DFT results

wurtzite GaN (P63mc), Cd on Ga's site next to interstitial Be, charge +1, C1 but nearly Cs symmetry, local vibrational mode: the highest of 7, mainly a stretch of N-Be by DFT-r2SCAN => share of the mode's kinetic energy (on the defect's Be) 0.70, share of the mode's kinetic energy (on an N 1.60 Å from the defect's Be) 0.25, angle of the motion from the c axis (for the defect's Be) 89 degrees